Formula; Space group; Case; Method; Remark; Result
ordered InAs₀.₂₅P₀.₇₅; P4̄3m, no. 215; nickel in an interstitial position, chemically ordered alloy; r2SCAN+rVV10 with HSE06 band edges; "a lower state may be missing; such peaks were too low in GaN"; emission peak if radiative (electron capture at charge +1) 0.46 eV
one He atom on free-standing monolayer h-BN with a triangular 16-atom hole (ten B and six N) whose 12 rim atoms are replaced by O; -; relaxed defect asymmetric between its two sides, one designated the upper; r2SCAN+rVV10; r2SCAN+rVV10 missed its lab check on the few such cases measured; adsorption energy (in its physisorption well on the upper side, negative if bound) -0.007 eV
a shorted capacitor of wurtzite AlN (0001) on Pt(111) and under Ti-ended TiN(111); -; 8 cation planes thick, fcc Pt and rock-salt TiN strained to fit the film, abrupt single-domain model, polarized away from the top interface; r2SCAN+rVV10; not checked against measurements; "out-of-plane zero-field polarization of the structure in the film's middle (counted from the layered hexagonal structure) 138.5 μC/cm²; electric displacement field in the film's middle 141.7 μC/cm²; out-of-plane strain in the film's middle (relative to the bulk at the same in-plane lattice) 0.2 %; mean out-of-plane polar cation-anion offset in the bulk 0.59 Å"
Al₃Sc (scandium trialuminide); Pm3̄m, no. 221; H atoms randomly occupying interstitial sites, 12.0 for every 100 sites of the host lattice, starting from the site picked by a density functional theory search; r2SCAN on PBEsol geometries; the interstitials may not be on their most stable site; change in energy per interstitial (if begun instead on the site that a learned potential chose) -0.03 eV
amorphous mixed oxide of indium, gallium and zinc in the atomic proportions 1:3:2; -; "Zn atom (bonded to 5 O; 3.34 Å from the defect) at an O vacancy holding one H (charge +1; as H on metal; the missing O was bonded to 2 Ga and 1 Zn; nearest metals Ga at 1.8 Å, Ga at 1.9 Å, Zn at 2.2 Å, Ga at 2.9 Å and Zn at 3.4 Å)"; r2SCAN; "such values missed their lab check; a learned potential made the glass"; "quadrupole coupling C_Q of ⁶⁷Zn -15.6 MHz; field-gradient asymmetry η 0.74"
clean GaN(101̄0); -; "surface Ga atom (bonded to 3 N, and to C of the adsorbate; 0.2 Å above the adsorbate-free surface's top heavy atom) beside reacted AlMe2Cl (split into CH3AlCl (on Ga and N) and CH3 (on Ga)), adsorption density 1.01 nm⁻²"; r2SCAN on r2SCAN+rVV10 geometries; other products may be lower; "Bader charge of Ga (ground state) 1.48 e; Bader charge of Ga (with the core hole, counting its charge) 1.77 e"
monoclinic hafnium oxide; P2₁/c, no. 14; nitrogen in an interstitial position adjacent to titanium incorporated on the hafnium sublattice, charge +2, spin 1/2, about C1 symmetry, nucleus: Hf with 7 O at 2.06 to 2.28 Å and 1 N at 2.43 Å, 2.43 Å from the atom with the most spin; HSE06; the isotropic part lacks core polarization; "isotropic ¹⁷⁷Hf hyperfine coupling a -7.47 MHz; axial ¹⁷⁷Hf hyperfine coupling b (A∥ = a + 2b) -0.59 MHz"
hydrogen-terminated germanium (111) with one Ge-H bond per top-layer atom; -; etch step (*Ge)GeBr3 + HCl(g) → *GeH + GeBr3Cl(g) (HCl breaking the last Ge-Ge back bond), cell area 1.25 nm²; HSE06-D3(BJ)//r2SCAN+rVV10; its k-points omit Γ, so the gap may be too wide; "calculated gap of the thin slab with its surface states (before the step) 1.82 eV; highest occupied level of the slab (before the step, relative to vacuum) -5.46 eV; lowest unoccupied level of the slab (before the step, relative to vacuum) -3.64 eV; calculated gap of the thin slab with its surface states (at the transition state) 0.97 eV; calculated gap of the thin slab with its surface states (after the step, with any gaseous product gone) 1.82 eV; highest occupied level of the slab (after the step, with any gaseous product gone, relative to vacuum) -4.88 eV"
wurtzite aluminum nitride; P6₃mc, no. 186; nickel incorporated on the aluminum sublattice, charge +1, spin 1, about C3v symmetry, nucleus: N with 1 Ni at 1.93 Å and 3 Al at 1.94 Å, 1.93 Å from the atom with the most spin; HSE06; may be spin-contaminated; "principal ¹⁴N hyperfine value (smallest in size) 10.2 MHz; principal ¹⁴N hyperfine value (middle in size) 10.2 MHz; principal ¹⁴N hyperfine value (largest in size) -11.2 MHz; core-polarization part of the isotropic ¹⁴N hyperfine coupling 6.14 MHz"
amorphous SiO2 on amorphous InGaZnO4 (model 2); -; "O atom (bonded to 1 H at 0.98 Å, 1 Si at 1.67 Å and 1 Zn at 2.13 Å; bonded to the added H; 0.1 Å into the amorphous InGaZnO4 from the interface) at an O vacancy with added H (charge +3; 0.6 Å into the amorphous InGaZnO4 from the interface) in a stack"; PBEsol ΔSCF on HSE06 geometries; "atoms' shifts narrowly missed their lab check; one small model of the interface; includes a wider rearrangement of the stack; atoms move off their sites; the passivant doesn't stay bonded at the defect"; "core-level O 1s binding-energy shift (relative to the same atom without the defect) 2.94 eV; initial-state part of the O 1s shift (relative to the same atom without the defect) 2.33 eV; final-state (screening) part of the O 1s shift (relative to the same atom without the defect) 0.61 eV"
2H-molybdenum disulfide; -; titanium incorporated on the molybdenum sublattice adjacent to nitrogen incorporated on the sulfur sublattice, 2H polytype, at the measured lattice, charge -1, Cs symmetry, local vibrational mode: the 4th highest of 5, mostly of atoms other than the defect's N, in a phonon gap; r2SCAN; its lab check passed, but had no case like this; "harmonic wavenumber 273 cm-1; harmonic wavenumber (¹⁵N in place of ¹⁴N at the defect's N) 272 cm-1"
Si₀.₅Ge₀.₅(100)(2×1) with two H per dimer (one on each atom); -; etch step H2O2(g) → H2O (near the surface, with no covalent bond to it) + O (on the site's neighbour Ge and a further Ge), with the surface's Ge-Ge parted (the first reaction of H2O2 near the Si-Ge back bond of (*Ge)(*GeH)(*Si)SiH), near the site: one Ge that starts bonded to Si at 2.40, Ge at 2.43, Ge at 2.45 and Ge at 2.45 Å, 1.22 nm² cell; transition-state theory on HSE06-D3(BJ)//r2SCAN+rVV10; "r2SCAN+rVV10 missed its lab check on barriers; another bond may react more easily; one random arrangement of the alloy"; "log10 of the rate of crossing the barrier in s⁻¹ (from the gas at 1 Torr, per free site, 25 °C) -12.2; log10 of the rate of crossing the barrier in s⁻¹ (from the gas at 1 Torr, per free site, 250 °C) -5.6; log10 of the rate of crossing the barrier in s⁻¹ (from the gas at 1 Torr, per free site, 600 °C) -1.9; log10 of the rate constant of crossing the barrier in s⁻¹ (from the adsorbed state, 25 °C) -6.5; log10 of the rate constant of crossing the barrier in s⁻¹ (from the adsorbed state, 250 °C) 1.7; log10 of the rate constant of crossing the barrier in s⁻¹ (from the adsorbed state, 600 °C) 6.1"
Sn_5/C54-TiSi₂(001) (bare); -; most stable isomer not lying flat on the surface; r2SCAN+rVV10; "the thin slab distorts; the surface is metastable, as it has a lower form"; "shortest Sn-Sn distance within the cluster 2.88 Å; shortest distance to a surface Si atom 2.61 Å; net Bader charge on the cluster -0.43 e; net Hirshfeld spin moment on the cluster 0.0 μB; adhesion energy against the free cluster frozen in this shape (positive if bound) 8.91 eV"
zinc blende gallium phosphide; -; copper incorporated on the gallium sublattice, charge -1, spin 1/2, about C1 symmetry, nucleus: P with 4 Ga at 2.36 to 2.39 Å, 5.93 Å from the atom with the most spin; HSE06; the isotropic part lacks core polarization; "principal ³¹P hyperfine value (smallest in size) 16.7 MHz; principal ³¹P hyperfine value (middle in size) 17.2 MHz; principal ³¹P hyperfine value (largest in size) 54.5 MHz"
amorphous mixed oxide of indium, gallium and zinc in the atomic proportions 2:1:2; -; "O atom (bonded to 1 In, 1 Ga and 1 Zn; 2.65 Å from the defect) at an O vacancy holding one H (charge -1; as H on metal; the missing O was bonded to 1 In, 1 Ga and 1 Zn; nearest metals Ga at 1.8 Å, Zn at 1.9 Å, Zn at 2.5 Å, In at 2.7 Å and Ga at 3.6 Å)"; r2SCAN; "such values missed their lab check; a learned potential made the glass; it may ionize in a larger cell; metals trap two of the electrons, and in HSE06 such forms are almost never as stable as charge +1"; "quadrupole coupling C_Q of ¹⁷O 5.39 MHz; field-gradient asymmetry η 0.51"
CH₃C(O)₂CHC(O)O* dissociation to CH₃C(O)₂CHCO* + O* at the (100) surface of rhodium; -; -; r2SCAN+rVV10//rev-vdW-DF2; the same calculation in rev-vdW-DF2 missed its lab check; activation barrier from the adsorbed reactant 1.22 eV
the reaction N2H4* → 2 NH2* on Mo(321) precovered with 1.2 PhEt per nm²; -; 1.67 nm² cell, PhEt: ethylbenzene; r2SCAN+rVV10//rev-vdW-DF2; the same calculation in rev-vdW-DF2 missed its lab check on clean surfaces' barriers; "activation barrier from the adsorbed reactant 0.19 eV; reverse activation barrier from the separately adsorbed products 4.03 eV"
amorphous InGaZnO₄ surface with 6.9 OH groups per nm²; -; "band of the torsion of OH bonded to Si (mixed with the bend of OH bonded to two Zn; bend of OH bonded to Ga and In; one mode per cell) at the reacting site after the step O-SiH3* + H2O → O-SiH2(OH)* + H2 (earlier: SiH3(NiPr2) binds at O-H and loses NiPr2 as HNiPr2), 1.2 nm² surface cell"; r2SCAN+rVV10; "such values missed their lab check in r2SCAN+rVV10; one small patch, and a learned potential made the glass; the product may have lower forms"; "harmonic wavenumber 860 cm-1; harmonic wavenumber with D in place of H 645 cm-1"
amorphous In-Zn oxide (In:Zn = 1:1); -; "In atom (bonded to 6 O; 3.57 Å from the defect) at interstitial H (charge -1; as a hydroxyl; nearest metals In at 2.6 Å, Zn at 2.6 Å, In at 2.6 Å, In at 2.9 Å and Zn at 2.9 Å)"; HSE06 on r2SCAN geometries; "such values missed their lab check, which had only other elements; a learned potential made the glass; metals trap two of the electrons, and in HSE06 such forms are almost never as stable as charge +1; includes a lasting rearrangement of the glass; the sign means little, as η is near 1"; quadrupole coupling C_Q of ¹¹⁵In 204 MHz
amorphous gallium zinc oxide with an atomic Ga:Zn ratio of 2:1; -; O atom (neighbours Ga at 1.86 Å (which has 4 O), Ga at 1.87 Å (4 O), Ga at 1.90 Å (5 O)), quenched sample no. 6, free of defects; r2SCAN ΔSCF; "not checked against measurements; a learned potential made the glass"; core-level O 1s binding-energy shift (relative to its element's mean in the defect-free film) 0.72 eV
the reaction Co(CH2CHCH2)(CO)3* → Co(CH2CHCH2)(CO)2* + CO* on Si-terminated CoSi2(111) precovered with 6.1 I per nm²; -; 1.49 nm² cell; harmonic transition-state theory on RPBE//rev-vdW-DF2; "the barrier may be far too high, as the path may not begin at the reactant's lowest pose; the layer rearranges into a higher form than its reference, and a lower one may exist; the search may have missed a lower arrangement of the layer; no saddle was found on the path; may be too fast, as any rise to the separated fragments isn't counted; the reactant is unbound in this method, so this means little"; "log10 of the forward rate constant in s⁻¹ (200 °C) -7.9; log10 of the forward rate constant in s⁻¹ (300 °C) -4.3; log10 of the forward rate constant in s⁻¹ (400 °C) -1.8"
vapor-phase oxidative addition (OA) step RhH(PF₃)₃ + Si₂H₆ → RhH(SiH₃)₂(PF₃)₃; -; -; transition-state theory with Eckart tunneling on PBE0-D3(BJ)//ωB97X-D3(BJ); "the same calculation in ωB97M-V missed its lab check on rates; overstated, as the saddle lies below the reactants; may be far slower at low pressure"; "log10 of the rate constant in cm³ molecule⁻¹ s⁻¹ (100 °C, high-pressure limit) -14.5; log10 of the rate constant in cm³ molecule⁻¹ s⁻¹ (200 °C, high-pressure limit) -14.7; log10 of the rate constant in cm³ molecule⁻¹ s⁻¹ (300 °C, high-pressure limit) -14.7; log10 of the rate constant in cm³ molecule⁻¹ s⁻¹ (400 °C, high-pressure limit) -14.8"
scission of Al(CH₃)₂BrCl* into Al(CH₃)BrCl* and CH₃* on Al-terminated ZrAl₃ (110) in the D0₂₃ (ZrAl3-type) structure; -; -; rev-vdW-DF2; this method missed its lab check; activation barrier from the adsorbed reactant 1.10 eV
monolayer MoS₂ capped with amorphous Al₂O₃; -; "added F atom (bonded to 2 Al at 1.77 to 2.04 Å with an angle of 126°; 2.0 Å into the amorphous Al2O3 from the interface) at an O dangling bond (backed by two Al) with F in place of the O (charge 0; 2.0 Å into the amorphous Al2O3 from the interface) in a stack"; HSE06 on HSE06+D3(BJ) geometries; one small model of the interface; intrinsic-atomic-orbital (IAO) charge of F (ground state) -0.52 e